## Cs4CrSiBr12 in R-3m
TM results
density of states within about 0.4 eV of the Fermi level: 0.909 states/eV per atom
spin polarisation near the Fermi level: 24.24 %
largest spin moment on one atom: 2.504 μB

## MoWCoNi2Si4 in C2, under 4 GPa
r2SCAN results
density of states within about 0.4 eV of the Fermi level: 0.445 states/eV per atom

## HfMoZr4N6 in Pm, +2.4% uniaxial strain along [001], other dimensions held
PBEsol results
density of states within about 0.4 eV of the Fermi level: 0.341 states/eV per atom
energy relative to the unstrained cell: 8.764 meV/atom
uniaxial stress, positive in tension: 10.03 GPa

## Y3Cu4Ge4 in Immm, +3% uniaxial strain along [001]
LDA results
remark: doubtful: the average over energy may be far from the value at the Fermi level itself, and can even change the other way
density of states within about 0.4 eV of the Fermi level: 0.235 states/eV per atom